Computed values

crystal & functional & remark & E$_{act}$ vs. separately adsorbed reactants [eV] \\
\hline
surface reaction CH$_3$C(O)CC(CH$_2$)O(ads) + O(ads) → CH$_3$C(O)CC(CH)O(ads) + OH(ads) on Mo(110) & RPBE//rev-vdW-DF2 & - & 1.82 \\
Ru(CH$_2$CHCH$_2$)* + H* -> Ru* + CH$_3$CHCH$_2$* on ruthenium(0001) & r2SCAN+rVV10//rev-vdW-DF2 & the same calculation in rev-vdW-DF2 missed its lab check; the saddle is only one stage's, and another may be higher; DFT didn't follow the whole path & 1.15 \\
surface reaction CCHCHCCHCHC(ads) + O(ads) → CCHCHCCHCC(ads) + OH(ads) on Rh(211) & rev-vdW-DF2 & this method missed its lab check & 1.42 \\
surface reaction Ir(CH$_2$CHCH$_2$)$_2$(ads) + H(ads) → Ir(CH$_2$CHCH$_2$)(ads) + CH$_3$CHCH$_2$(ads) on Ir(111) & rev-vdW-DF2 & this method missed its lab check; the barrier may be far too high, as the path may not begin at the reactant's lowest pose & 1.20 \\
surface reaction HCOOH(ads) + I(ads) → HCOO(ads) + HI(ads) on Cu(111) & RPBE//rev-vdW-DF2 & the top lies below the separated reactants or products & 1.15 \\